DFT results

[r2SCAN] (110) Ca2(O2)F2 surface (C2/m), outermost layer F, subsurface Ca, from the bulk band edges: electron affinity = 2.2 eV
[HSE06] (001) YMgScSe4 surface (Imma), outermost layer a half layer of Mg, subsurface 2 Se, from the bulk band edges: electron affinity = 3.7 eV